Co₂O₆Sc [P3̄1m, No. 162], on the lattice of Co2BiO6 by HSE06 => largest atomic spin magnetic moment 0.369 Bohr magnetons
SnAs4Se7 [P-3m1], +2.4% uniaxial strain along [11-20] by HSE06 => calculated energy gap 0.37 eV